compound; symmetry; case; theory; remark; result
ScHf₃Si₄; Pmm2, no. 25; (0 0 1)-oriented surface; RPBE; on the Sc side of (001), next to Sc and Si; "barrier to splitting gaseous N2 in RPBE 0.49 eV; energy of N2's fragments side by side in RPBE -1.65 eV"
Sc₃SbSe₂; C2/c, no. 15; -; r2SCAN; -; formation energy -1.57 eV/atom
ZrSnO3; R-3; interstitial Ag; the study of a defect in HSE06 (with r2SCAN+rVV10's lattice and size correction); -; "defect's donor level by HSE06, below the conduction-band bottom 1.27 eV; defect's acceptor level by HSE06, above the valence-band top 1.84 eV; defect's deepest level by HSE06, from the nearer band edge 1.27 eV"
PbNiF₄; P2₁/c, no. 14; -; HSE06; -; "calculated least direct gap 5.54 eV; calculated band gap with spin-orbit coupling 5.32 eV"
tetragonal double perovskite strontium iron niobate; -; ion: O, by: vacancy, directions: 3; a search for hops corrected in HSE06 (with a learned potential, which alone relaxed some or all structures); -; migration barrier for O by vacancies in all three directions, by HSE06 0.68 eV
Ag2HgSnS4; Pmn21; -; r2SCAN+rVV10; -; volume 24.3 Å³/atom
Al₂₇BiP₂₆; F-43m, no. 216; -; B3LYP; -; formation energy -0.91 eV/atom
ordered Zr₀.₂₅Ti₀.₇₅; P6₃/mmc, no. 194; (21-32)-oriented surface; PBEsol; -; surface energy 2.12 J/m2
CaZr(BO₃)₂ (calcium zirconium borate); R-3, no. 148; -; DD-r2SCANH with spin-orbit coupling; -; calculated band gap 8.02 eV
BaNd₂ZnO₅; I4/mcm, no. 140; -; r2SCAN; -; electronic permittivity by r2SCAN 4.44
C15 CaNi₂; Fd-3m, no. 227; (1 1 1)-oriented surface; PET-MAD; -; adsorption energy of whole H2O by a learned potential, which relaxed the structures -1.01 eV
Ti₃InO; Pm-3m, no. 221; (1 0 0)-oriented surface; RPBE; -; adsorption energy of H by RPBE -0.42 eV
perovskite HoGaO₃; -; -; r2SCAN; -; "density 8.66 g/cm³; energy above competing phases 27 meV/atom"
BeZnSi2As4; I-4; Si on As's site; the study of a defect (r2SCAN, against HSE06's band edges); -; "defect's formation energy in mid-gap, under the growth that favours it 0.71 eV; defect's formation energy in mid-gap on its cheapest site, under the growth that favours it 0.71 eV"
KZnP; P6₃/mmc, no. 194; (0001)-oriented surface; r2SCAN+rVV10; -; work function 1.35 eV
NaCl-type neodymium monotelluride; -; (1 0 0)-oriented surface; r2SCAN+rVV10; -; work function 3.11 eV
cubic perovskite barium bismuth oxide; -; (3 1 0)-oriented surface; r2SCAN+rVV10; perhaps lowered by a distortion; surface energy 0.72 J/m2
La₃Mg₄Rh₄; Immm, no. 71; (0 0 1)-oriented surface; r2SCAN; -; work function 3.25 eV
Ca₃ZnZr₄(AsO₄)₈; I-42m, no. 121; -; B3LYP; -; formation energy -2.22 eV/atom
CaTlBi₂; P4/mmm, no. 123; -; r2SCAN+rVV10; -; mean energy of a set of vacancies 0.57 eV
TiSn₂O₆; P4₂/mnm, no. 136; -; the study of doping limits (r2SCAN, against HSE06's band edges); -; "n-type doping limit below the conduction-band bottom -0.54 eV; p-type doping limit above the valence-band top 1.03 eV; lower doping limit -0.54 eV"
DyFeO₃ (dysprosium ferrite); Pnma, no. 62; -; r2SCANh; 4f moments left out; net magnetic moment 0.00 μB/atom
AgSbS; Pnma; no spin; r2SCAN+rVV10; -; "density 5.45 g/cm³; cohesive energy 3.12 eV/atom"
Ta₃B₂; P4/mbm, no. 127; -; PBEsol; -; volume 12.4 Å³/atom